FeB-type TiSi (Pnma) / AM05 / electronic DOS in a window of about ±0.2 eV centered on the Fermi energy 0.311 states/eV per atom
HfTi3Si2C6 (P3m1), ε_[11-20] = +2.4%, uniaxial / GGA-PBEsol / E(ε) − E(0) 4.376 meV atom⁻¹ / uniaxial stress σ (positive in tension) 4.810 GPa
Ag8CuIn3 (P3m1) / MS-B86bl / E_f 0.08 eV atom⁻¹
KAu2PSe4 (I222) / GGA-PBEsol / lowest zone-center optical phonon frequency (negative if imaginary) 15.53 cm⁻¹